DFT results

| Formula | Space group | Theory | C45 [GPa] | C46 [GPa] | C56 [GPa] |
|---|---|---|---|---|---|
| SrS₂O₇ | P-1 | r²SCAN | -11.7 | -3.7 | 6.6 |